Computed values

Q: What does HSE06 on r2SCAN geometries give for a Zn atom (bonded to 4 O; 3.69 Å from the defect) at interstitial H (charge +1; as a hydroxyl; nearest metals Zn at 2.4 Å, Zn at 2.4 Å, Zn at 2.6 Å, In at 2.6 Å and In at 2.9 Å) in amorphous In-Zn-O with In:Zn = 1:3 (remark: such values missed their lab check; a learned potential made the glass)?
A: The C_Q(⁶⁷Zn) is 18.5 MHz.

Q: What does r2SCAN+rVV10 give for wurtzite GaN with Sr on 16.7% of the cation sites and Sn on 16.7% of the cation sites (stress-free, one quasi-random Ga32Sr8Sn8N48 cell, uniform polarization reversal through the layered hexagonal structure)?
A: The transition-state volume per cation is 26.24 Å3, the c/a (TS) is 1.406 and the computed electronic band gap (at the transition state) is 0.6 eV.

Q: What does ωB97X-D3(BJ) give for the reactant-side complex (gas-phase insertion, Ti(CH₃)Cl₃ + SiCl₂ → Ti(SiCl₃)(CH₃)Cl₂) (spin-zero state)?
A: The entropy minus the summed entropies of the isolated reactants, all at 1 bar and 298 K is -177.0 J/(mol K), the Ti–Cl bond length for the shorter additional bond between the two reactants is 2.59 Å, the Ti–Cl Mayer bond order (shorter extra bond linking the reactants) is 0.44, the Ti–Cl bond length for the longer additional bond between the two reactants is 2.60 Å, the MBO(Ti–Cl) for the longer additional inter-reactant bond is 0.44 and the Hirshfeld charge of the first reactant fragment is -0.07 e.

Q: What does r2SCAN on HSE06 geometries give for a complex of substitutional S and interstitial Ni in elemental silicon (charge +1, spin 1/2, about C1 symmetry, nucleus: Ni with 1 S at 2.22 Å and 5 Si at 2.28 to 2.57 Å, part of the defect and with the most spin) (remark: transition-metal guests' couplings missed their lab check; the orbital term is left out, and may be large)?
A: The axial nickel-61 hyperfine coupling constant b (convention A∥ = a + 2b) is 12.0 MHz.

Task: estimate the PBEsol on r2SCAN+rVV10 geometries result for a slab of Pca2_1 Hf₀.₅Zr₀.₅O₂(111) in contact on both sides with the (111) surface of short-circuited platinum electrodes (6 cation planes thick, ordered alloy, fcc Pt strained to fit the film, abrupt single-domain model, polarization counted from cubic fluorite, polarized from bottom to top, with one O vacancy just above cation plane 5 from the bottom (by its place in the cubic fluorite), on a site that is threefold in the bulk, one per 45 Å², neutral cell) (remark: not checked against measurements; an electrode reconstructed; the vacancy moved to another sort of site, and these values are for that one).
Answer: uncorrected E_vac relative to O₂ at 0 K 2.98 eV

Task: estimate the PBE0-D3(BJ)//ωB97X-D3(BJ) result for the reactant adduct in the vapor-phase protolysis step SiH₂I₂ + HN(CH₃)₂ → SiH₂IN(CH₃)₂ + HI (spin-zero state) (remark: not checked against measurements).
Answer: H(298 K) − ΣH(free reactants, 298 K) -37.7 kJ/mol

Q: What does rev-vdW-DF2 give for an ordered monolayer of the alcohol C18H38O (R-OH → RO* + H*, R = octadecyl, H* on a surface anion) on bare tetragonal SrTiO3(001), TiO2-ended (grafting density 3.3 molecules/nm², 1 per simulation cell)?
A: The count of tail torsion angles in the gauche state is 0 per cell, the ⟨N_bonds⟩ (molecule–surface) is 1 per molecule and the adsorbate oxygen to surface titanium bond length is 1.82 Å.

Task: estimate the r2SCAN meta-GGA result for Zr_Zn-doped MgZnO₂ (Pmc21) at 6.25% site fraction, 1.3×10²¹ Zr/cm³ (ordered alloy phase, periodic dopants in the neutral charge state, undoped r2SCAN lattice vectors, spin-orbit effects omitted) (remark: not checked against measurements).
Answer: average energy of the resonant Zr d level in the conduction band (VBM = 0) 5.55 eV, lowest energy of the zirconium d level in the conduction band, referenced to the top of the valence band 5.02 eV, top of the Zr-derived d level resonant in the conduction band, referenced to E_v 6.28 eV, electron filling of the zirconium d level resonant with the conduction band 0.0 % and Zr character of the Zr d level in the conduction band 53 %

Q: What does LAK on r2SCAN geometries give for an In atom (bonded to 4 O; 3.61 Å from the defect) at an O vacancy holding one H (charge +1; as H on metal; the missing O was bonded to 3 In and 1 Zn; nearest metals In at 2.1 Å, In at 2.2 Å, In at 2.5 Å, Zn at 2.7 Å and In at 3.6 Å) in amorphous In-Zn-O with In:Zn = 2:1 (remark: such values missed their lab check, which had only other elements; a learned potential made the glass; includes a lasting rearrangement of the glass; the sign means little, as η is near 1)?
A: The ¹¹⁵In NMR quadrupolar coupling parameter C_Q is -251 MHz.

Q: What does r2SCAN+rVV10 give for one HF molecule in amorphous GeSe2 (at one cell's bottleneck, centred 2.61 Å from the nearest atom of the undisturbed glass, closest contact H to Se 2.14 Å) (remark: a learned potential made the glass)?
A: The length of the diffusive jump over the energy barrier is 3.6 Å, the Δr_max of the glass atoms (initial to final state of the jump) is 0.8 Å, the ΔE‡ for that one hop from the shallower to the deeper site (coarser settings) is 0.13 eV and the diffusion barrier of that individual hop from its more stable site, with coarser settings is 0.37 eV.

Q: What does RPBE//r2SCAN+rVV10 give for the reaction Al(CH3)3(g) + NH2* → NH(Al(CH3)2)* + CH4(g) (exchange with a surface group; the two bonds swap partners) at a surface In atom on InN (101̄0) surface, otherwise clean (H on an adjacent N, 1.61 nm² surface cell) (remark: not checked against measurements; the surface rearranged as it relaxed)?
A: The binding energy before reaction (negative if bound) is -1.26 eV, the E(separated products) − E(separated reactants) is -1.65 eV, the reaction energy excluding product desorption (separated reactants to adsorbed products) is -1.55 eV and the desorption energy of the gaseous product is -0.10 eV.

Q: What does PBEsol ΔSCF on r2SCAN+rVV10 geometries give for a Zn atom (in C2H5Zn; bonded to C, and to 2 N of the surface) of the adsorbed product of the step N-H* + ZnEt2 → N-ZnEt* + C2H6 on NH₂/H-terminated AlN(101̄0) (one NH₂ on each top-layer Al, one H on each top-layer N) (adsorption density 1.08 nm⁻²) (remark: not checked against measurements; the product may have lower forms)?
A: The Zn 2p3/2 core-level shift vs. Zn bonded to 2 C in gas-phase diethylzinc is -2.39 eV.